Simulation summary

Y₃PO₃ (No. 12), p-type conduction by r²SCAN + spin-orbit coupling -> (S²σ/τ)_max at room temperature subject to abs(S) ≥ 100 μV/K 19 ×10¹⁰ W/(m K² s)
BaSr₃Ca₂Mo₂O₁₂ (No. 160), CB electrons by HSE06 + spin-orbit coupling -> maximum PF/τ at room temperature 19 ×10¹⁰ W/(m K² s), maximum PF/τ at 600 K 44 ×10¹⁰ W/(m K² s), maximum PF/τ at 900 K 56 ×10¹⁰ W/(m K² s)
Ca₅Ga₆O₁₄ (No. 36), p-type conduction by HSE06 + spin-orbit coupling -> maximum PF/τ at room temperature 10 ×10¹⁰ W/(m K² s), maximum PF/τ at 600 K 10 ×10¹⁰ W/(m K² s), maximum PF/τ at 900 K 9.8 ×10¹⁰ W/(m K² s)
WMoSeS₃ (No. 156), p-type conduction by r²SCAN + spin-orbit coupling (remark: The undoped crystal's own electrons and holes change the coefficient by 10 μV/K or more up to 10¹⁹ per cm³ at 900 K, and the second set's often at heavier doping and lower temperature too. Those values hang on the gap, and on giving electrons and holes the same relaxation time. r2SCAN usually makes a gap too narrow. HSE06 gives these bands a gap of 1.08 eV) -> (S²σ/τ)_max at room temperature subject to abs(S) ≥ 100 μV/K 3.1 ×10¹⁰ W/(m K² s)
CdSnSbAs (No. 9), CB electrons by HSE06 + spin-orbit coupling -> (S²σ/τ)_max at T = 600 K subject to abs(S) ≥ 100 μV/K 1.4 ×10¹⁰ W/(m K² s), (S²σ/τ)_max at T = 900 K subject to abs(S) ≥ 100 μV/K 3.3 ×10¹⁰ W/(m K² s)
post-perovskite magnesium metagermanate (No. 63), p-type conduction by HSE06 + spin-orbit coupling -> maximum PF/τ at room temperature 19 ×10¹⁰ W/(m K² s), maximum PF/τ at 600 K 53 ×10¹⁰ W/(m K² s), maximum PF/τ at 900 K 70 ×10¹⁰ W/(m K² s)
barium orthoborate (No. 167), p-type conduction by r²SCAN + spin-orbit coupling (remark: The holes are so heavy that they may hop rather than move in bands, which the calculation assumes) -> maximum PF/τ at room temperature 11 ×10¹⁰ W/(m K² s), maximum PF/τ at 600 K 16 ×10¹⁰ W/(m K² s), maximum PF/τ at 900 K 16 ×10¹⁰ W/(m K² s)
CaAl₂C₂ (No. 164), p-type conduction by HSE06 + spin-orbit coupling -> (S²σ/τ)_max at room temperature subject to abs(S) ≥ 100 μV/K 20 ×10¹⁰ W/(m K² s)
Bi2O2Se (I4/mmm), electrons by HSE06 + spin-orbit coupling -> maximum PF/τ at room temperature 4.6 ×10¹⁰ W/(m K² s), maximum PF/τ at 600 K 15 ×10¹⁰ W/(m K² s), maximum PF/τ at 900 K 30 ×10¹⁰ W/(m K² s)
LiNbO3-type lithium metatantalate, CB electrons by r²SCAN + spin-orbit coupling -> maximum PF/τ at room temperature 30 ×10¹⁰ W/(m K² s), maximum PF/τ at 600 K 65 ×10¹⁰ W/(m K² s), maximum PF/τ at 900 K 85 ×10¹⁰ W/(m K² s)
tetragonal Rb₂KScF₆, p-type conduction by HSE06 + spin-orbit coupling (remark: The holes are so heavy that they may hop rather than move in bands, which the calculation assumes) -> maximum PF/τ at room temperature 5.5 ×10¹⁰ W/(m K² s), maximum PF/τ at 600 K 6.2 ×10¹⁰ W/(m K² s), maximum PF/τ at 900 K 6.5 ×10¹⁰ W/(m K² s)
InAsS₃ (No. 36), CB electrons by HSE06 + spin-orbit coupling -> (S²σ/τ)_max at T = 600 K subject to abs(S) ≥ 100 μV/K 19 ×10¹⁰ W/(m K² s), (S²σ/τ)_max at T = 900 K subject to abs(S) ≥ 100 μV/K 43 ×10¹⁰ W/(m K² s)